Crystal, Symmetry, System, Theory, Result
YAgSn, P63mc, -, r2SCAN+rVV10, bulk modulus K 81 GPa
Cu64F, F-43m, no spin, r2SCAN, mean atomic volume 11.5 A^3/atom
CdGaSbTe, I212121, -, HSE06, theoretical minimum direct energy gap 1.05 eV; theoretical band gap in the presence of spin-orbit coupling 0.81 eV
alpha-tetraarsenic tetrasulfide, -, Sn_As, "the study of a defect (r2SCAN+rVV10, against HSE06's band edges)", "defect formation energy (DFE) with EF at the center of the band gap, under defect-favoring growth conditions 1.06 eV"